am-InGaZnO₄, 11 O atoms (those within 4 Å of the defect) at an O vacancy (charge 0; the missing O was bonded to 1 In, 1 Ga and 2 Zn; nearest metals Zn at 1.5 Å, Ga at 2.0 Å, Zn at 2.3 Å, In at 2.9 Å and Ga at 3.3 Å) / r²SCAN (remark: not checked against measurements; a learned potential made the glass) / mean O 1s binding energy shift in the initial-state approximation, relative to the same atoms without the defect 0.09 eV